According to r2SCAN+rVV10 with HSE06 band edges, the Ta2Se/1L MoS2 contact (remark: this method failed a lab check: a barrier's change between two contacts, against spectra) has a φ_Bn of 0.167 eV and a φ_Bp of 1.91 eV.
At the r2SCAN+rVV10 level, hexagonal Ti3Al(10-10)/tetragonal MnPt(101) shows a work of separation of 4.29 J/m², a shortest interfacial contact distance of 2.61 Å and a junction contact potential of -1.52 eV.
Measurements on Y3CuGeS7 (P63) find a density of 4.314 g/cm³ (hexagonal, calculated from X-ray cell). At the r2SCAN level, hexagonal Y3CuGeS7 (No. 173) shows a density of 4.24 g/cc, an energy relative to competing phases of -16 meV atom⁻¹ and a cohesive energy E_c of 5.08 eV/atom.
At the r2SCAN+rVV10 level, orthorhombic SrHfO3(001)/tetragonal BaTiO3(110), coincidence cell 2 shows a work of separation of 3.07 J/m², a shortest interfacial contact distance of 1.96 Å and an interfacial dipole shift of 0.166 eV.
At the r2SCAN level, AuSr on amorphous ZrO2 (remark: a learned potential made the glass; this method failed a lab check: effective work function on HfO₂) shows an effective work function of 3.57 eV.
At the r2SCAN+rVV10 level, Fm-3m Pt(110) on I4mm Pb2ZrTiO6(110) [perovskite (100)] shows a shortest interfacial contact distance of 2.12 Å and an interfacial dipole shift of 1.15 eV.
At the r2SCAN+rVV10 level, cubic Cs(110)/monoclinic CuAl(11-2) shows a work of separation of 0.878 J/m², a shortest interfacial contact distance of 3.37 Å and a junction contact potential of -2.16 eV.
At the r2SCAN+rVV10 with HSE06 band edges level, Fm-3m CaF2(110) on I-42d CuAlS2(101), fit 2 shows a ΔE_v (CaF2 relative to CuAlS2) of -5.53 eV and a ΔE_c (CaF2 relative to CuAlS2) of 0.831 eV.
At the a dielectric-dependent hybrid with spin–orbit coupling level, a Bi0.5La0.5LuO3/KSb0.25Nb0.75O3 heterostructure, (001) orientation, at the in-plane lattice constant of Sr0.5Pb0.5Zr0.5Sn0.5O3 shows a ΔE_v (Bi0.5La0.5LuO3 relative to KSb0.25Nb0.75O3) of 0.917 eV, a theoretical band gap of Bi0.5La0.5LuO3 of 3.92 eV and a theoretical band gap of KSb0.25Nb0.75O3 of 2.98 eV.
According to r2SCAN+rVV10, cubic Ir(111)/cubic Ta(110), coincidence cell 2 has a work of separation of 6.42 J/m², a shortest interfacial contact distance of 2.50 Å and a junction contact potential of 0.658 eV.
According to r2SCAN+rVV10 with HSE06 band edges, the tetragonal Cu2CdGeSe4(001)/cubic ScF3(100) heterointerface has a ΔE_v (Cu2CdGeSe4 relative to ScF3) of 6.48 eV and a ΔE_c (Cu2CdGeSe4 relative to ScF3) of -1.49 eV.
At the HSE06 with spin–orbit coupling level, a ZnSe/MgS heterostructure, (001) orientation, at the in-plane lattice constant of Zn0.5625Cd0.4375Se shows a ΔE_c (MgS relative to ZnSe) of 0.734 eV, a ΔE_v (ZnSe relative to MgS) of 1.50 eV, a theoretical band gap of ZnSe of 2.07 eV and a theoretical band gap of MgS of 4.31 eV.